First-principles data

Al$_4$PtNi in No. 10
functional: PET-OMat-S (machine-learned potential)
atomic volume: 14.5 Å³ per atom